Calculated properties

r2SCAN run on orthorhombic Be7Rh2 in Cmcm finished: avg. Bader vol. (Rh) = 24.9 Å3, avg. Bader vol. (Be) = 2.3 Å3
r2SCAN run on MgTi2Ni3 in P4/mmm finished: ρλ figure of merit along the worst transport axis = 11.6 ×10⁻¹⁶ Ω m²
r2SCAN+rVV10 shifted to the HSE06 gap run on rhombohedral Cl8K4NaRb3 in R-3m finished: RI (long-wavelength limit) = 1.55, optical permittivity ε_opt = 2.40, refractive index n (λ = 589 nm) = 1.57, optical anisotropy Δn in the long-wavelength limit = 0.000, 589 nm birefringence = 0.000, Abbe number = 50
r2SCAN run on hexagonal In2Pd6Te in P-62m finished: 5s-projected electron count per Te site in the occupied bands = 1.7, barycentre of the filled part of the Te 5s band referenced to the Fermi energy = -12.74 eV, 5p-projected electron count per Te site in the occupied bands = 3.9, barycentre of the filled part of the Te 5p band referenced to the Fermi energy = -5.20 eV
r2SCAN+rVV10 run on monoclinic Ba2NRhZn in P21/m finished: absorption cross section per unit volume of a small sphere in water from 400 to 700 nm = 18 μm²/μm³, absorption cross section per unit volume of a small sphere in water from 700 to 1350 nm = 4.8 μm²/μm³
r2SCAN run on TaVCrRu in F-43m finished: Im ε_inter at ħω = 0.5 eV = 58, Im ε_inter at ħω = 0.75 eV = 51, Im ε_inter at ħω = 1 eV = 47, Im ε_inter at ħω = 1.25 eV = 84, Im ε_inter at ħω = 1.5 eV = 65, Im ε_inter at ħω = 2 eV = 34
r2SCAN run on tetragonal C2CuNaO10Ra4 in I-42m finished: dNN(C–O) = 1.28 Å, dNN(Cu–O) = 1.85 Å, dNN(Na–O) = 2.31 Å, dNN(Ra–O) = 2.81 Å
r2SCAN+rVV10 run on monoclinic Rb3TbTe6Y2 in C2/m (remark: 4f levels left out) finished: energy above the convex hull = 0.0 meV atom⁻¹, D_calc = 5.11 g cm⁻³, spin-orbit-corrected formation energy per atom = -1.646 eV/atom
HSE06 run on Sc2Zr3N4 in P-3m1 finished: computed band gap Eg = 0.0 eV
r2SCAN run on MgRh2Bi in I4/mmm finished: absorption cross section per unit volume of a small sphere in water from 400 to 700 nm = 16 μm²/μm³, absorption cross section per unit volume of a small sphere in water from 700 to 1350 nm = 4.8 μm²/μm³
r2SCAN+rVV10 run on monoclinic BiLa6P2Te3 in C2/m finished: absorption cross section per unit volume of a small sphere in water from 400 to 700 nm = 8.8 μm²/μm³, absorption cross section per unit volume of a small sphere in water from 700 to 1350 nm = 14 μm²/μm³
r2SCAN run on tetragonal Co13La6Sn in I4/mcm finished: PDOS(EF) of lanthanum 5d orbitals per eV per atom of La = 0.47, PDOS(EF) of lanthanum 4f orbitals per eV per atom of La = 0.052, PDOS(EF) of cobalt 3d orbitals per eV per atom of Co = 0.58, PDOS(EF) of tin 5s orbitals per eV per atom of Sn = 0.013, PDOS(EF) of tin 5p orbitals per eV per atom of Sn = 0.19
r2SCAN run on monoclinic Cs2O6OsRb3 in C2/m finished: Vzz at the Cs nucleus = 20.7 ×10²¹ V/m², cesium electric field gradient (EFG) asymmetry parameter = 0.11, Cs quadrupolar coupling constant CQ (absolute value) = 1.72 MHz, highest nuclear quadrupole resonance frequency of cesium = 0.367 MHz
r2SCAN run on tetragonal AlCaIr2Ta in I-4m2 finished: bare conduction-electron plasma energy Ep = 3.61 eV, minimum unscreened plasma energy over polarizations = 3.48 eV, lowest volume plasmon energy Ep = 15.85 eV, fraction of incident sunlight absorbed by an opaque specimen = 48 %, luminous transmittance of a 10 nm thick film = 31 %, spectral width of the indefinite-permittivity range = 0.00 eV
r2SCAN run on monoclinic Cu3RhY3 in C2/m finished: Im ε_inter at ħω = 0.5 eV = 77, Im ε_inter at ħω = 0.75 eV = 45, Im ε_inter at ħω = 1 eV = 34, Im ε_inter at ħω = 1.25 eV = 25, Im ε_inter at ħω = 1.5 eV = 22, Im ε_inter at ħω = 2 eV = 17
r2SCAN shifted to the HSE06 gap run on monoclinic B10CdLa2O19 in C2 finished: RI (long-wavelength limit) = 1.70, optical permittivity ε_opt = 2.90, refractive index n (λ = 589 nm) = 1.72, optical anisotropy Δn in the long-wavelength limit = 0.058, 589 nm birefringence = 0.061, Abbe number = 68